Simulation summary

monoclinic ScInAlBP4 (Cm) by PET-OMat-S (machine-learned potential) -> cell volume per atom 18.8 Å³ per atom